Computed values

1. In10NiLa2 (space group I4/mmm): DFT (r2SCAN) ρλ product along the least favorable axis 102 ×10⁻¹⁶ Ω m²
2. Ba7In4 (space group P-6m2): DFT (r2SCAN) ρλ product along the least favorable axis 133 ×10⁻¹⁶ Ω m², spin polarization of the current 32 %
3. Sc2Rh2Zn (space group C2/c): DFT (r2SCAN) ρλ product along the least favorable axis 24.8 ×10⁻¹⁶ Ω m²
4. Au3RuY4 (space group P4/mmm): DFT (r2SCAN) ρλ product along the least favorable axis 14.6 ×10⁻¹⁶ Ω m²
5. BiCuMg14 (space group P-6m2): DFT (r2SCAN) ρλ product along the least favorable axis 18.0 ×10⁻¹⁶ Ω m²
6. Ni4Sc5Ge6 (space group Immm): DFT (r2SCAN) ρλ product along the least favorable axis 60.5 ×10⁻¹⁶ Ω m²
7. MnTaB3 (space group Cmcm): DFT (r2SCAN) ρλ product along the least favorable axis 30.5 ×10⁻¹⁶ Ω m²
8. RhMgSr (space group P4/nmm): DFT (r2SCAN) ρλ product along the least favorable axis 25.0 ×10⁻¹⁶ Ω m²
9. Sn2PdMg6 (space group P-62m): DFT (r2SCAN) ρλ product along the least favorable axis 25.5 ×10⁻¹⁶ Ω m²
10. Hf5B6 (space group Cmmm): DFT (r2SCAN) ρλ product along the least favorable axis 32.6 ×10⁻¹⁶ Ω m²
11. Ga8Pt2Ni3 (space group Cmmm): DFT (r2SCAN) ρλ product along the least favorable axis 14.0 ×10⁻¹⁶ Ω m²
12. Al3Ga4MgBa2 (space group P-4m2): DFT (r2SCAN) ρλ product along the least favorable axis 51.1 ×10⁻¹⁶ Ω m²
13. V2W5Cr (space group Pbam): DFT (r2SCAN) ρλ product along the least favorable axis 14.9 ×10⁻¹⁶ Ω m²
14. Ga5Ru6Zr (space group Cmmm): DFT (r2SCAN) ρλ product along the least favorable axis 13.3 ×10⁻¹⁶ Ω m², spin polarization of the current 1 %
15. Mo2N (space group Pmmn): DFT (r2SCAN) ρλ product along the least favorable axis 27.2 ×10⁻¹⁶ Ω m²
16. Sn3Ir9Y3Si2 (space group P-62m): DFT (r2SCAN) ρλ product along the least favorable axis 51.2 ×10⁻¹⁶ Ω m²